{"formula": "MgTiNi", "sg": "P4/nmm, #129", "case": "(100) surface plane, t_film = 4.5 Å", "xc": "r²SCAN", "workfunction [eV]": 3.7}
{"formula": "Au4Ag3In2", "sg": "C2/m", "xc": "TM", "density of states within about 0.2 eV of the Fermi energy [states/eV per atom]": 0.295}
{"formula": "NaBi2NbO6", "sg": "P21/c", "xc": "PBEsol", "electron effective mass [m_e]": 0.88}
{"formula": "TiNbAu", "sg": "P4/nmm", "case": "(100) surface, 8.3 Å film", "xc": "r²SCAN", "density of states within about 0.2 eV of the Fermi energy [states/eV per atom]": 0.882}
{"formula": "KAuTe2", "sg": "P4/mbm, #127", "case": "(100) surface plane, t_film = 16.1 Å", "xc": "WC", "ionization energy [eV]": 5.1}
{"formula": "InP", "case": "(110) film, about 10 Å thick", "xc": "rMS-RPBEl", "calculated minimum direct energy gap [eV]": 1.489}
{"formula": "Mg2Rh3Ge2", "sg": "R-3m, #166", "case": "point defect Mg_Ge^×, 28-atom host supercell", "xc": "PBEsol", "density of states within about 0.4 eV of the Fermi energy [states/eV per atom]": 0.430}
{"formula": "CoNi5", "sg": "P4/mmm", "xc": "EAM (force field)", "Hill shear modulus [GPa]": 72.70, "VRH Young's modulus [GPa]": 189.2, "second-order elastic constant C11 [GPa]": 261.2, "second-order elastic constant C12 [GPa]": 73.84, "second-order elastic constant C13 [GPa]": 120.6, "second-order elastic constant C33 [GPa]": 285.0}
{"formula": "Ba2Ir3O8", "sg": "C2/m, #12", "xc": "r²SCAN+D3(BJ)-ATM", "remark": "doubtful: the average over energy may be far from the value at the Fermi level itself, and can even change the other way", "density of states within about 0.4 eV of the Fermi energy [states/eV per atom]": 0.437}
{"formula": "SrPb2O2BrCl", "sg": "P-1, #2", "xc": "LDA", "mixing energy relative to SrPb2O2Cl2 and SrPb2O2Br2 in the C2/m structure [meV per atom]": 2.460}
{"formula": "Mg4PtCu", "sg": "I422, #97", "case": "(100) surface plane, t_film = 9.6 Å", "xc": "r²SCAN", "workfunction [eV]": 3.4}
{"formula": "AcOBr (actinium oxybromide)", "sg": "P4/nmm, #129", "case": "point defect V_O^×, 24-atom cell, chemical potentials of the pure elements", "xc": "LDA", "remark": "doubtful: it includes the strain energy of another functional's geometry", "formation enthalpy [eV]": 7.1}